Task: estimate the r2SCAN+rVV10 result for HgO (Cmcm).
Answer: density 10.82 g/cm³, energy above competing phases 50 meV/atom and cohesive energy 2.19 eV/atom
In experiments on HgO (Pnma), the density is 11.14 g/cm³ (298 K) and the cohesive energy is 400 kJ/mol (heats of formation).

Task: estimate the DFT-PBE result for TiVAlB6 (R3m).
Answer: volume 8.2 Å³/atom

Task: estimate the DFT (r2SCAN) result for Sr2Lu2Hg3O8 (R-3m).
Answer: density 7.97 g/cm³, energy above competing phases 19 meV/atom and cohesive energy 4.73 eV/atom

Task: estimate the derived from G₀W₀@HSE06 result for AgSbO3 (Fd-3m).
Answer: widening of HSE06's gap by G0W0 0.89 eV

Task: estimate the r2SCAN+rVV10 result for Ge2AsTe (R-3m).
Answer: energy of formation -0.02 eV/atom

Task: estimate the DFT (r2SCAN) result for NpPt2Ge2 (Fmmm).
Answer: net moment 0.00 μB/atom

Q: What does DFT (r2SCAN) give for ScOsIr2 (P4/mmm)?
A: The shear modulus is 117 GPa and the Young's modulus is 306 GPa.

Task: estimate the DFT (r2SCAN) result for Lu2HgF6 (Fm-3m).
Answer: volume 17.9 Å³/atom